First-principles data

* Al2O3, Al PKA, corundum structure, PKA coordinated by 6 O, 190-atom supercell at 0 K, recoil direction [0.57 0.43 -1 -0.31], 3° from the direction to a bonded neighbor, impact parameter 0.1 Å with the O atom 1.9 Å ahead: r2SCAN molecular dynamics (remark: this method missed its lab check in oxides) TDE for any surviving defect 37.4 eV, displacement threshold energy Ed for creating a Frenkel pair of any atom 37.4 eV
* cubic ordered Si0.5Ge0.5 in F-43m, Ge PKA, PKA bonded to 4 Si, 144-atom supercell, 0 K, recoil along [0.75 0.4 1], 54° from the direction to a bonded neighbor, impact parameter 1.3 Å relative to the Ge atom 3.7 Å ahead: r2SCAN molecular dynamics (remark: not checked against measurements; may depend on the cell's size, as an interstitial ended nearer an image of its vacancy) TDE for any surviving defect 23.7 eV, displacement threshold energy Ed for creating a Frenkel pair of any atom 23.7 eV
* cubic Ge in Fd-3m, Ge PKA, primary knock-on atom with 4 bonds to germanium, 0 K simulation cell of 144 atoms, launched roughly 3° off [111] and 3° from head-on toward a bonded neighbor, launch line passing 0.1 Å from the germanium atom 2.5 Å ahead: r2SCAN molecular dynamics (remark: not checked against measurements) TDE for any surviving defect 11.4 eV, displacement threshold energy Ed for creating a Frenkel pair of any atom 11.4 eV
* AlN in P63mc, recoiling Al atom, wurtzite structure, bonded to 4 N, 192-atom cell at 0 K, kicked along [-0.51 0.89 -0.38 -1], 42° from pointing at a bonded neighbour, on a line that passes 0.5 Å from the N atom 4.3 Å ahead: r2SCAN molecular dynamics (remark: not checked against measurements) TDE for any surviving defect 49.1 eV, displacement threshold energy Ed for creating a Frenkel pair of any atom 49.1 eV